First-principles data

WMnIr2 (space group I4/mmm) by r2SCAN meta-GGA -> W 5d orbital occupancy per atom 4.9, mean energy of the filled tungsten 5d states measured from the Fermi level -3.40 eV, Mn 3d orbital occupancy per atom 5.6, mean energy of the filled manganese 3d states measured from the Fermi level -2.72 eV, Ir 5d orbital occupancy per atom 7.9, mean energy of the filled iridium 5d states measured from the Fermi level -3.58 eV
C8H5F3N2O (space group P-1) by r2SCAN+rVV10 -> C 2p orbital occupancy per atom 2.4, occupied C 2p band centre relative to the VBM -5.56 eV, H 1s orbital occupancy per atom 0.6, occupied H 1s band centre relative to the VBM -5.76 eV, O 2p orbital occupancy per atom 4.7, occupied O 2p band centre relative to the VBM -3.20 eV